Simulation summary

Within HSE06, monoclinic Ba2La2Cu2Se3S3 (#6) (1 + 1 superlattice) is found to have a nearest-neighbor distance averaged over S atoms of 2.554 angstrom and a nearest-neighbor distance averaged over Se atoms of 2.665 angstrom.